AlPtTi (space group #194) | r²SCAN | ρ × λ (worst axis): 20.7 ×10⁻¹⁶ Ω m²
Ga6La2Ni3 (space group #189) | r²SCAN | ρ × λ (worst axis): 28.1 ×10⁻¹⁶ Ω m²
Ca2LaPt3 (space group Cmmm) | r²SCAN | ρ × λ (worst axis): 17.7 ×10⁻¹⁶ Ω m²
MnNi6Pt12 (space group #148) | r²SCAN | ρ × λ (worst axis): 15.6 ×10⁻¹⁶ Ω m² | spin polarization of the current: 51 %
Ca3Ga3Zn2 (space group #63) | r²SCAN | ρ × λ (worst axis): 27.8 ×10⁻¹⁶ Ω m²
SrZn2Ga6 (space group P4/mmm) | r²SCAN | ρ × λ (worst axis): 33.1 ×10⁻¹⁶ Ω m²
Au2BiPd5 (space group #139) | r²SCAN | ρ × λ (worst axis): 15.2 ×10⁻¹⁶ Ω m²
TiIrP (space group P21/m) | r²SCAN | ρ × λ (worst axis): 72.4 ×10⁻¹⁶ Ω m²